Computed values

crystal, symmetry, case, theory, remark, result
WSSe, -, "neutral W vacancy in a sheet, 36-atom cell, from the pure elements", PET-OMat-S (machine-learned potential), -, energy of formation 4.82 eV
Ba2FeTaO6 (barium iron tantalate), P4/mmm, -, PBEsol, not the ground state, electronic DOS in a window of about ±0.4 eV centered on the Fermi energy 0.219 states/eV per atom; spin polarization near the Fermi level -41.75 %; maximum spin magnetic moment on a single atom 3.321 μB
ordered WS1.5Se0.5, Pmm2, "Sb_W (site 1 of 4), dopant: Sb, 12.5%", r2SCAN+rVV10, -, calculated largest energy gap near the Fermi level 0.393 eV; calculated electronic gap between occupied and empty levels 0.000 eV
InBAl2SbP3, Pmm2, -, SevenNet-0 (machine-learned potential), -, volume 21.3 Å³ per atom
AlTaO4 (aluminum orthotantalate), I41md, "(110) surface plane, film thickness 4.6 Å", LAK, doubtful: it includes the strain energy of another functional's geometry, surface energy 1.24 J/m2
InGaSeTe, P3m1, "2D sheet, 1L", PBE+D3(BJ), -, E_f -0.32 eV per atom
SnSi5Ge3C3, Cm, -, PET-OMat-S (machine-learned potential), -, E_f 0.29 eV per atom
rutile-type magnesium dihydride, -, "Va_Mg⁰, 48-site supercell", r²SCAN, -, total magnetic moment per cell 2 μB; maximum spin magnetic moment on a single atom 0.184 μB